Calculations on a random alloy of (AgxCu1−x)2CdGeS4 (x = 0.625) in Pmn21, orthorhombic with DFT-r2SCAN yield a mixing energy of 8.5 meV/atom, an interaction parameter of 0.146 eV per shared site, a density of 4.74 g/cm³ and a volume above Vegard's law of -0.2 %.
With r2SCAN+rVV10, we obtain for the Au3F8 (100) surface in P21/c, monoclinic (F termination above F, F and Au) a calculated gap at face of 1.16 eV.
With DFT-r2SCAN, we obtain for the (001) surface of LiEu2IrO6 in P21/c (ending in Eu2O2 over 2 O) a work function of 3.54 eV.
With DFT-r2SCAN, we obtain for the (0001) surface of PtB in P-3m1 (ending in Pt over B) an outer atoms move out from slab middle (Pt) of -0.07 Å.
Calculations on Al on the Zr site next to Sc on the Zr site in monoclinic ZrO2 with DFT-HSE06 (remark: the host may rearrange around Al_Zr–Sc_Zr(0)) yield a metastable transition level above valence band (0/-1) of 1.48 eV and a metastable transition level below conduction band (0/-1) of 3.73 eV.
Calculations on Si on the As site in MgAs4 in P41212, tetragonal (8b site (0.07, 0.68, 0.8)) with r2SCAN with HSE06 band edges yield a zero phonon line (electron capture at charge 0) of 1.12 eV, a relaxation energy (electron capture at charge 0) of 0.37 eV, a mean phonon energy (electron capture at charge 0) of 29 meV, a lower bound on the Huang Rhys factor (electron capture at charge 0) of 12.9, a classical barrier to nonradiative capture (electron capture at charge 0) of 0.39 eV and an emission peak if radiative (electron capture at charge 0) of 0.76 eV.
Calculations on Al on the Si site next to B on the Si site in 3C-SiC with DFT-HSE06 (remark: Al_Si(0) may not be converged) yield a binding energy (positive if they attract) (Fermi level at the valence band's top) of 0.40 eV and a binding energy (positive if they attract) (between neutral defects) of 0.40 eV.
Calculations on the FeMnBaF7 (10-2) surface in P21/c, monoclinic (F termination above F, F and F) with r2SCAN+U yield a surface energy of 0.39 J/m2.
Calculations on an Ag antisite on the Sn site in ordered AgSn0.5Ge0.5S2 in Pmn21, orthorhombic with r2SCAN with HSE06 band edges yield a unpaired electrons (charge 0) of 1, a unpaired electrons (charge -1) of 0.00 and a unpaired electrons (charge -3) of 0.00.
Calculations on Ga2Fe2S5 in P63/mmc, hexagonal with r2SCAN+rVV10 yield a calculated layer band gap of 0.00 eV.
With DFT-r2SCAN, we obtain for Fe7Ca2O11 in C2/m, monoclinic a nearest neighbours (Fe–O) of 1.89 Å and a nearest neighbours (Ca–O) of 2.32 Å.
Calculations on Nb3SeI7 in P3m1 with r2SCAN+rVV10 yield a volume of 31.2 Å³/atom.
With r2SCAN+U, we obtain for the (110) surface of MnFeO(BO3) in Pnma (ending in half a plane of O over O) an outer atoms move out from slab middle (O) of -0.16 Å.
Calculations on a Li-site vacancy in NbLi3O4 in P2/c, monoclinic (Wyck. 2f, x/a = 0.5, y/b = 0.87, z/c = 0.25) with r2SCAN with HSE06 band edges (remark: further charges may be stable) yield a unpaired electrons (charge +1) of 0.00, a unpaired electrons (charge 0) of 1 and a unpaired electrons (charge -1) of 0.00.
With r2SCAN+rVV10, we obtain for the InBiSr2Se5 (100) surface in Cmc21, orthorhombic (InBiSr2Se5 termination above InBiSr2Se5, from the bulk band edges) an electron affinity of 3.62 eV.
With DFT-r2SCAN, we obtain for the (10-11) surface of Mg3FeAl9Si5 in P-62m (ending in Si over Al) a work function of 4.26 eV.